Computed values

a-InGaZnO4 (cooling rate 270 K/ps), O atom (bonded to 2 Ga and 1 Zn; 3.32 Å from the defect) at an O vacancy holding two H (charge +2; as one H on metal and a hydroxyl; the missing O was bonded to 2 In and 2 Ga; nearest metals Ga at 1.8 Å, In at 2.0 Å, Ga at 2.4 Å, In at 2.6 Å and In at 3.7 Å) / LAK on r2SCAN geometries (remark: such values missed their lab check; a learned potential made the glass) / oxygen-17 quadrupolar coupling C_Q: 4.76 MHz